DFT results

formula, space group, method, remark, result, expt.
WO3, "C2, monoclinic", r2SCAN+U, -, density 6.90 g/cm^3, WO3 (P21/c): density 7.16 g/cm³ (specific gravity)
Au2SrO4, "I41/a, tetragonal", r2SCAN, -, E_form -1.25 eV per atom, -
ScZrSi2, Amm2, linear response in PBEsol, -, λ 0.19, -
BeO2H2, "P212121, orthorhombic", r2SCAN, -, calculated smallest valence-to-conduction band separation at the same k-point 6.21 eV, -
FeP3, Pnma, r2SCAN, -, largest local moment 0.85 Bohr magnetons; volume magnetization μ0M 0.00 T; spin polarization ratio at the Fermi energy (absolute value) 0.0 %; ferromagnetic stabilization energy relative to the lowest competing magnetic order -15 meV per magnetic atom, -
AgC2O2, "C2/m, monoclinic", DD-r2SCANH with spin-orbit coupling, -, calculated E_gap 3.23 eV, -
IrMgH, "P4/mmm, tetragonal", "a learned potential, on a structure that the potential relaxed and DFT didn't", -, "equilibrium volume V0 from ML force field relaxation only (no DFT relaxation) 10.79 Å^3/atom; formation energy from a machine-learning potential on its own relaxed structure without DFT relaxation -0.246 eV per atom; ΔE_MLIP vs. competing phases (MLIP-relaxed, not DFT-relaxed) 98 meV atom⁻¹", -
BeCuPt, "Cmcm, orthorhombic", r2SCAN, -, density 12.82 g/cm^3; formation energy with respect to competing phases 50 meV atom⁻¹; electronic density of states at the Fermi level N(EF) 0.29 per eV per atom, -
ZnCuPt2, "Fm-3m, cubic", PBEsol, -, "intrinsic (phonon-limited) resistivity along the easy transport direction at 300 K 2.50 μΩ·cm; resistivity anisotropy ρ_max/ρ_min 1.00; resistivity due to phonon scattering at 77 K, calculated with Ziman's formula 0.47 μΩ·cm; temperature coefficient of the phonon-limited resistivity at 300 K 0.351 % per K; Drude scattering time τ at 300 K 58.9 fs; PBEsol plasma energy 5.77 eV", -
UCaBa2O6, "P21/c, monoclinic", Boltzmann equation in r2SCAN, -, "relative coherence contribution to the lattice thermal conductivity at 300 K (BTE, r2SCAN) 24 %; orientation-averaged phonon thermal conductivity at 300 K from r²SCAN Boltzmann transport calculations 1.53 W/(m·K)", -
In2LiSbO6, "Pmn21, orthorhombic", r2SCAN, -, density 6.18 g/cm^3; formation energy with respect to competing phases -13 meV atom⁻¹; E_coh 4.46 eV per atom, -
Mo3Zn2O8, "P213, cubic", "r2SCAN with independent particles and HSE06's gap, where absorption reaches 1 per μm", "by direct transitions alone, 0.06 eV above the indirect gap", threshold energy hν for an absorption coefficient of 1 per micron 2.30 eV, -
AgMoO6As, "Pna21, orthorhombic", HSE06, -, calculated E_gap 3.33 eV, -
ZrAg2Cl6, "P-31m, trigonal", r2SCAN+D4, -, average volume per atom 24.1 Å^3/atom, -
TlF-II, -, rev-vdW-DF2, -, E_form -1.78 eV per atom, formation enthalpy -324.7 kJ/mol (298 K)
CaTlGa, P63mc, PBE, -, average volume per atom 25.6 Å^3/atom, -